Calculated properties

## Ru(acac)3 adsorbed on bare Ru(0001), coverage 0.63 × 10¹⁴ cm⁻², molecular state
r2SCAN+rVV10 results
remark: partly dissociated, with a bond stretched by over 18%
deformation energy of the surface: 0.49 eV
adsorbate contribution to the deformation energy: 5.54 eV
interaction energy between the deformed adsorbate and the deformed surface: -10.38 eV
adsorption energy contribution from nonlocal vdW correlation: -2.06 eV

## amorphous In-Ga-Zn-O (In:Ga:Zn = 3:1:1), O atom (neighbours In at 2.06 Å (which has 5 O), In at 2.09 Å (5 O), In at 2.15 Å (5 O)), defect-free, melt-quenched sample 1, broadened by 1 eV, energy scale aligned to the experimental peak of ZnO
r2SCAN with half a core hole results
remark: such values missed their lab check; a learned potential made the glass
rising-edge energy at 0.25 Mb in the O K-edge absorption spectrum: 531.48 eV
O K-edge absorption centroid position in the 528–548 eV window: 538.22 eV
O K-edge absorption peak energy (single peak): 536.5 eV

## the reaction Zn(C2H5)* → Zn* + C2H5* on Mo(110)
RPBE//rev-vdW-DF2 results
remark: this method puts whole depositions too far uphill
reaction energy E_rxn, non-interacting separate adsorbates: -0.22 eV

## 3-atom nickel nucleus on the surface of monolayer MoSe2, before reaction with the surface
r2SCAN+rVV10 results
remark: this method missed its lab check; rests on an intact structure that is metastable against reacting with the surface
energy of the heaped or upright form less the flat-lying form: 0.47 eV

## t-ZrO2:Lu (P42/nmc) with 6.25% Lu on the cation sublattice and 1.56% charge-compensating V_O on the O sublattice, lattice-matched to the polar phase's (001) plane under -2% biaxial strain, own minimum-energy orientation, cation disorder from a single Zr30Lu2O63 SQS
r2SCAN+rVV10 results
remark: not checked against measurements
average high-frequency dielectric constant ε_∞: 5.05

## amorphous Ga2O3, O atom (neighbours Ga at 1.81 Å (which has 5 O), Ga at 1.84 Å (4 O), Ga at 1.88 Å (5 O)), defect-free, quenched sample 1, 1 eV broadening, energy scale calibrated to ZnO's measured peak
LAK with a full core hole on r2SCAN geometries results
remark: not checked against measurements; a learned potential made the glass
O K-edge σ_abs at peak 1 of 2: 0.93 Mb
X-ray absorption cross-section σ at the 2nd of 2 O K-edge peaks: 1.41 Mb

## OH-terminated a-WO3 (4.1 OH/nm²) as a model for tungsten native oxide, reaction O-H* + Ru(EtCp)2 → O-Ru(EtCp)* + EtCpH (Ru(EtCp)2 = bis(ethylcyclopentadienyl)ruthenium) at a full inhibitor layer of acetic acid (bound by AcOH + OH* → C2H3O2* + H2O; 3.4 per nm²), less one molecule per cell,, slab cell with a surface area of 1.46 nm²
r2SCAN+rVV10 results
remark: not checked against measurements; one patch of a glass that a learned potential made; the separated products may be too high
ΔE_r for non-interacting reactants going to non-interacting products: 0.99 eV

## helium–lithium neutral-atom pair in isolation, lowest-energy electronic solution found, interaction potential in units of the bare nucleus–nucleus Coulomb energy
scalar-relativistic r2SCAN results
remark: not checked against measurements
screening function Φ(R = 2 Å): 0.00564
screening function Φ(R = 2.2 Å): 0.00494
screening function Φ(R = 2.4 Å): 0.00422
screening function Φ(R = 2.6 Å): 0.00345
screening function Φ(R = 2.8 Å): 0.00270
screening function Φ(R = 3 Å): 0.00205